## InGaZnO4 (amorphous, low density, 4.75 g/cm³), O atom (bonded to 1 In, 1 Ga and 1 Zn; 3.28 Å from the defect) at interstitial H (charge -1; as H on metal; nearest metals Ga at 1.6 Å, Zn at 2.4 Å, Ga at 3.3 Å, Zn at 3.4 Å and Zn at 3.5 Å)
LAK on r2SCAN geometries results
remark: such values missed their lab check; a learned potential made the glass; usually not the lowest form at this charge
quadrupole coupling C_Q of ¹⁷O: 3.92 MHz